DFT results

crystal, symmetry, method, remark, result
LiMg2Ga, Fm-3m, r2SCAN meta-GGA, -, mean Bader charge (Li) 0.84 e; mean Bader charge (Mg) 1.41 e; mean Bader charge (Ga) -3.65 e
Tl2CsTeSe, "P2_1/m, No. 11", r2SCAN+rVV10, -, mean Bader basin volume (Cs) 39.9 Å³; mean Bader basin volume (Tl) 31.0 Å³; mean Bader basin volume (Te) 47.5 Å³; mean Bader basin volume (Se) 39.6 Å³
BiSn4In, "C2/m, No. 12", r2SCAN meta-GGA, -, formation energy 0.19 eV/atom
CoSrKCl5, "C2/c, No. 15", r2SCAN+U+rVV10, -, formation energy -1.97 eV/atom
IrEuP, "P2_13, No. 198", r2SCAN meta-GGA, -, elastic constant (C11) 144 GPa; elastic constant (C12) 103 GPa; elastic constant (C44) 43.1 GPa
eta-phase (Ni2Nb3Si), -, r2SCAN meta-GGA, -, absorption of a small sphere in water (400 to 700 nm) 12 μm²/μm³; absorption of a small sphere in water (700 to 1350 nm) 4.3 μm²/μm³
Y4Ca2Sb3N2, "I4/mmm, No. 139", r2SCAN+rVV10, -, mean Bader basin volume (Ca) 15.1 Å³; mean Bader basin volume (Y) 15.7 Å³; mean Bader basin volume (Sb) 47.6 Å³; mean Bader basin volume (N) 18.4 Å³
MgLuCsSe3, "Cmcm, No. 63", r2SCAN+rVV10, -, distance to the next valence band 0.00 eV
La2Se3, "P2_1/m, No. 11", r2SCAN+rVV10, -, hole mass (at 21° from [10−1]) 0.44 m_e; hole mass (along b) 1.6 m_e; hole mass (at 20° from [101]) 4.5 m_e
CuLaSrSe3, "Pnma, No. 62", r2SCAN+rVV10, -, hole mass (along a) 0.71 m_e; hole mass (along b) 1.5 m_e; hole mass (along c) 1.6 m_e
Dy2(SO3)2(SO4)·2H2O, "C2/c, No. 15", r2SCAN meta-GGA, 4f levels left out, gap slope with pressure 26.3 meV/GPa; computed gap slope with log volume -1.63 eV; computed least direct gap slope with log volume -1.78 eV; hydrostatic bulk modulus 62.2 GPa
EuI2·2H2O, "C2/c, No. 15", r2SCAN meta-GGA, -, volume 17.8 Å³/atom